Computed values

HfNi2Sn (space group P63/mmc) by r²SCAN => Im ε_inter at ħω = 0.5 eV 13, Im ε_inter at ħω = 0.75 eV 20, Im ε_inter at ħω = 1 eV 40, Im ε_inter at ħω = 1.25 eV 25, Im ε_inter at ħω = 1.5 eV 16, Im ε_inter at ħω = 2 eV 15
AuCo2Zr2 (space group P4/mbm) by r²SCAN => plasma energy 3.06 eV, root-mean-square Fermi velocity 3.07 ×10⁵ m/s, ρ_0 × λ 17.1 ×10⁻¹⁶ Ω m², smallest principal plasma frequency 2.92 eV, max. plasma freq. 3.32 eV, resistivity–mean free path product along the best axis 15.2 ×10⁻¹⁶ Ω m²
CaScY (space group C2/m) by r²SCAN => average Bader volume of Ca 21.0 Å³, average Bader volume of Y 38.2 Å³, average Bader volume of Sc 36.0 Å³
Mg2Pd3 (space group P4/mmm) by r²SCAN => real relative permittivity (n² − k²) at 633 nm -8.3, dielectric loss factor ε″ at 633 nm wavelength 13
CsKSiSe2S (space group C2/m) by r²SCAN+rVV10 => electron DOS effective mass 1.3 m_e, conduction band effective density of states N_c at 300 K 3.9e+19 cm⁻³, energy offset of the second conduction band from the first 0.67 eV, effective mass of a hole (m*_h) 3.7 m_e, hole DOS effective mass 5.7 m_e, effective density of states at the valence band edge at 300 K 3.4e+20 cm⁻³
HoRb2Se4Tm (space group P2/m) by r²SCAN+rVV10 => a-axis hole effective mass 0.50 m_e, hole eff. mass (b direction) 0.50 m_e, hole effective mass perpendicular to the ab plane 3.5 m_e
RbMnCrSe3 (space group P21/m) by r²SCAN+rVV10 => energy above hull (E_hull) 31 meV atom⁻¹, cohesive energy 3.76 eV/atom, crystal density 4.74 g/cc
LiPuAs2 (space group Pm) by r²SCAN => average Bader volume of Li 3.5 Å³, average Bader volume of Pu 21.5 Å³, average Bader volume of As 28.3 Å³
C4H4Br4O4Pb3 (space group Pbcn) by r²SCAN+rVV10 => valence-band separation E_v1 − E_v2 0.00 eV
Na4LaSc3Se8 (space group R-3m) by r²SCAN => mean net atomic charge of Na from Bader analysis 0.86 e, mean net atomic charge of La from Bader analysis 1.81 e, mean net atomic charge of Sc from Bader analysis 1.83 e, mean net atomic charge of Se from Bader analysis -1.34 e
Al2CuTi (space group P4/mmm) by r²SCAN => average Bader volume of Ti 13.0 Å³, average Bader volume of Cu 18.1 Å³, average Bader volume of Al 13.4 Å³
C6H5BrN2 (space group P21/c) by r²SCAN+rVV10 => main component V_zz of the EFG tensor at Br 5.93 ×10²¹ V/m², electric field gradient asymmetry η at the bromine nucleus 0.21, magnitude of e²qQ/h at the Br site 44.3 MHz, highest Br NQR frequency 22.3 MHz
RuScZnZr (space group P4mm) by r²SCAN => mean net atomic charge of Sc from Bader analysis 1.50 e, mean net atomic charge of Zr from Bader analysis 1.42 e, mean net atomic charge of Ru from Bader analysis -1.79 e, mean net atomic charge of Zn from Bader analysis -1.14 e
Al4C4Ce (space group I4/m) by r²SCAN => main component V_zz of the EFG tensor at Al 2.91 ×10²¹ V/m², electric field gradient asymmetry η at the aluminum nucleus 0.60, magnitude of e²qQ/h at the Al site 10.3 MHz, highest Al NQR frequency 2.91 MHz, main component V_zz of the EFG tensor at C 0.74 ×10²¹ V/m², electric field gradient asymmetry η at the carbon nucleus 0.25
AgGa14Mg (space group P4/mmm) by r²SCAN => bare Drude plasma energy 8.33 eV, lowest unscreened intraband plasma energy over electric-field directions 7.63 eV, lowest plasmon energy 13.63 eV, −Re(ε)/Im(ε) at a wavelength of 633 nm 2.7, solar absorptance α_s (opaque) 9 %, T_lum (film thickness 10 nm) 9 %
Au3Sc5 (space group P63/mcm) by r²SCAN => real relative permittivity (n² − k²) at 633 nm -1.7, dielectric loss factor ε″ at 633 nm wavelength 17
chalcopyrite In0.5Al0.5As by r²SCAN+rVV10 shifted to the HSE06 gap => long-wavelength index of refraction 3.07, electronic dielectric constant 9.41, n(589 nm) 3.52, birefringence in the long-wavelength limit 0.040, optical anisotropy Δn (589 nm) 0.065, lowest photon energy with direct absorption coefficient α_dir ≥ 1 μm⁻¹ 1.71 eV
Br2H2U (space group C2/m) by r²SCAN+rVV10 => average Bader volume of U 17.8 Å³, average Bader volume of H 5.2 Å³, average Bader volume of Br 30.8 Å³
CHf6 (space group P-31m) by r²SCAN => Hf 5d electron count per atom (filled states) 2.9, occupied Hf 5d band centre relative to E_F -1.60 eV, C 2p electron count per atom (filled states) 3.4, occupied C 2p band centre relative to E_F -3.34 eV
HoIn3 (space group Pm-3m) by r²SCAN => density of electronic states at ε_F 0.47 per eV per atom
P3Ta (space group Imm2) by r²SCAN => DOS at the Fermi level (SOC included) 0.08 per eV per atom, cohesive energy per atom with spin-orbit coupling (SOC) 4.92 eV/atom
K8As2Te (space group Immm) by HSE => calculated smallest valence-to-conduction band separation at the same k-point 1.15 eV, calculated band-gap energy (incl. SOC) 1.10 eV, calculated direct band gap with SOC 1.12 eV
BiMn3O8 (space group P4332) by r²SCAN => average manganese spin moment with its induced spin polarisation included 2.66 μB
BaGa2La2Ni4 (space group C2/m) by r²SCAN => reflectivity at 450 nm 52 %, reflectivity at 550 nm 51 %, reflectivity at 633 nm 54 %, reflectivity at 650 nm 55 %